Co<sub>8</sub>Cr<sub>8</sub>Nb<sub>6</sub>Ge<sub>7</sub> (No. 225) / GGA-PBE / magnetization M 0.09 μB/atom
AuSmO<sub>3</sub> (No. 221) / GGA-PBEsol / spin polarization near the Fermi level 92.25 % / max. atomic spin moment m<sub>s</sub> 5.339 Bohr magnetons
ZrBaS<sub>3</sub> (No. 140) / HSE / bulk elastic modulus 76 GPa
IrTi<sub>3</sub>N (No. 221) / PET-OMat-S (machine-learned potential) / shear modulus (VRH average) 57.50 GPa / modulus of elasticity (Hill average) 157.4 GPa / elastic stiffness coefficient c<sub>11</sub> 300.6 GPa / elastic stiffness coefficient c<sub>12</sub> 149.6 GPa / elastic stiffness coefficient c<sub>44</sub> 47.87 GPa / Hill-averaged Poisson ratio 0.369
Ir<sub>2</sub>Ru<sub>4</sub>Mn<sub>3</sub>Hf<sub>3</sub> (No. 123) / HSEsol / volume per atom 15.1 Å³/atom
Al<sub>4</sub>Co<sub>5</sub>Si (No. 123) / LDA / mean density of states in a window of roughly ±0.2 eV centred on E<sub>F</sub> 0.666 states/eV per atom / max. atomic spin moment m<sub>s</sub> 0.000 Bohr magnetons
3R-CuLaO<sub>2</sub>, (10-10)-plane biaxial strain: -1.6% / GGA-PBEsol / m<sub>e</sub>* 0.69 m_0
SnGa<sub>3</sub>Ni<sub>2</sub>Sc<sub>6</sub> (No. 107) / GGA-PBEsol / volume per atom 17.8 Å³/atom
Rh<sub>3</sub>Pu (No. 221) / r²SCAN / mean density of states in a window of roughly ±0.2 eV centred on E<sub>F</sub> 2.514 states/eV per atom / average Fermi velocity 1.633 10⁵ m/s
PICl<sub>6</sub> (No. 113), under 2 GPa / rev-vdW-DF2 / volume per atom 26.5 Å³/atom
C8H10N14O4 (P-1), +2% biaxial strain in the (001) plane, other dimensions held / HSE06+D3 / theoretical energy gap 3.25 eV
Al<sub>4</sub>CoNi<sub>2</sub> (No. 166) / LDA / theoretical energy gap 0.00 eV
AlIn<sub>2</sub>PN<sub>4</sub> (No. 6) / PET-MAD-S 1.6 (machine-learned potential) / formation energy -0.48 eV atom⁻¹
SnGe<sub>3</sub>Se<sub>3</sub>Te (No. 6), (001)-plane biaxial strain: +1.2% / LDA / directional harmonic mean hole mass ⟨1/m<sub>h</sub>*⟩⁻¹ 0.416 m_0
Bi<sub>3</sub>Ba<sub>6</sub>O<sub>2</sub> (No. 139) / BEEF-vdW / formation energy -1.58 eV atom⁻¹
Ti<sub>2</sub>S (No. 194) / r²SCAN-L / formation energy -1.05 eV atom⁻¹